Computed values

| crystal | space group | system | functional | remark | E_vac − E_F [eV] |
|---|---|---|---|---|---|
| AuGa | P63/mmc | (11-20) surface, 3.8 Å film | HSE06 | doubtful | 4.75 |
| Zr2ZnN | Cmcm | (100) surface, 8.1 Å film | r2SCAN | - | 3.13 |
| Np2Pd2In | P4/mbm, No. 127 | (1 0 0) slab, 3.8 Å thin film | LDA | not the ground state; doubtful: this method may have relaxed the cell to another structure than the given one | 3.77 |
| Y5RuAg4 | - | (101) thin film, approximately 10 Å thick, indexed in the ordered unit cell, with Cu on the outermost Ag sites | PBEsol | - | 3.50 |